Simulation summary

| compound | symmetry | case | method | result |
|---|---|---|---|---|
| Sn$_4$Te$_3$S$_3$Se$_2$ | - | 2D sheet | PBEsol | mean nearest-neighbour distance 2.694 Å; thickness t measured between outermost atomic centres 3.762 Å; length of lattice vector a 3.750 Å; unit-cell parameter b 13.44 Å; mean separation ⟨d⟩ between sulfur and its 3 closest neighbors 2.594 Å; mean separation ⟨d⟩ between tellurium and its 3 closest neighbors 2.912 Å |
| Cd$_6$TeS$_3$Se$_2$ | Cm, #8 | neutral vacant Se site (site 2 of 2), 36-site supercell | r²SCAN | average outward movement of the atoms coordinating the defect site -0.246 Å; maximum change in position of a host atom 0.805 Å |